Simulation summary

Formula & Symmetry & Case & Theory & Remark & Result \\
\hline
orthorhombic Ti2NbSn & Ama2 & - & GGA-PBEsol & - & mean density of states in a window of roughly ±0.2 eV centred on E_F 1.573 states/eV per atom; G_VRH 33.86 GPa; VRH Young's modulus 93.96 GPa; Poisson's ratio (Voigt–Reuss–Hill average) 0.388; polycrystalline P-wave velocity 5.049 km/s; v_t (polycrystal) 2.163 km/s \\
orthorhombic Y3ScAg6 & Amm2 & - & PET-MAD-S 1.6 (machine-learned potential) & - & G_VRH 28.48 GPa; VRH Young's modulus 75.28 GPa; largest normal-mode wavenumber at the simulation cell's Brillouin-zone center 181.7 cm-1; mixing energy relative to Sc2Ag3 and Y2Ag3 in the I4/mmm structure 9.793 meV atom⁻¹; Poisson's ratio (Voigt–Reuss–Hill average) 0.322; polycrystalline P-wave velocity 3.834 km/s \\
orthorhombic GeTiO4 & C2221 & - & GGA-PBEsol & - & formation energy per atom -2.33 eV per atom \\
cubic ZrIrAgIn & F-43m & - & r²SCAN & - & volume per atom 18.2 Å^3/atom \\
tetragonal Mg2LaPd2 & I4/mmm & - & GGA-PBEsol & - & basal-plane ρλ 14.46 10⁻¹⁶ Ω m²; product of resistivity and electron mean free path along the c direction 13.17 10⁻¹⁶ Ω m²; Poisson's ratio (Voigt–Reuss–Hill average) 0.383; polycrystalline P-wave velocity 4.001 km/s; v_t (polycrystal) 1.740 km/s; elastic Debye temperature θ_D 212.2 K \\
tetragonal Sc2TiGeC & P4/mmm & - & rVV10 & - & mean density of states in a window of roughly ±0.2 eV centred on E_F 0.718 states/eV per atom \\
cubic TiCr3N4 & Pm-3m & - & PBEsol+SOC & not the ground state & mean density of states in a window of roughly ±0.4 eV centred on E_F 0.649 states/eV per atom; largest on-site spin moment 2.481 Bohr magnetons; maximum absolute m_orb over all atomic sites 0.034 Bohr magnetons \\
AgIn2S3I & Cm & - & GGA-PBEsol & - & frequency of the lowest Γ-point optical mode (negative values denote imaginary frequencies) 21.48 cm-1 \\
monoclinic Pb2SnSeS2 & C2/c & - & vdW-DF3-opt1 & doubtful: it includes the strain energy of another functional's geometry & formation energy per atom -0.60 eV per atom \\
triclinic RbGaGeBrCl5 & P1 & - & GGA-PBEsol & - & volume per atom 30.3 Å^3/atom \\
tetragonal Sr3PbSe4 & P4/mmm & ε_biax = -1% in the (001) plane & SevenNet-0+D3(BJ) (machine-learned potential) & - & volume per atom 29.3 Å^3/atom \\
GeAs4STe6 & P-3m1 & - & BEEF-vdW & - & m_e* 0.16 m0 \\
LaTiNi2 & Amm2 & - & optB86b-vdW & doubtful: the average over energy may be far from the value at the Fermi level itself, and can even change the other way & mean density of states in a window of roughly ±0.2 eV centred on E_F 1.081 states/eV per atom \\
triclinic CdAgGaSe2S & P1 & - & r²SCAN & - & formation energy per atom -0.62 eV per atom \\
orthorhombic B2NP & Pmc21 & - & LDA & doubtful: it includes the strain energy of another functional's geometry & formation energy per atom -0.70 eV per atom \\
orthorhombic ordered Ba0.5Sr0.5AuP & Imm2 & - & PET-OMat-S (machine-learned potential) & - & bulk elastic modulus 58 GPa \\